Simulation summary

fcc Co(110)/Rb2TeCl6(110) stack, fit 4 by r2SCAN+rVV10 -> smallest cross-interface atomic separation 2.27 Å, dipole-induced potential shift at the interface -0.917 eV
Fm-3m Ag(100) on P42/mnm GeO2(100) by r2SCAN+rVV10 -> smallest cross-interface atomic separation 2.35 Å, dipole-induced potential shift at the interface -1.17 eV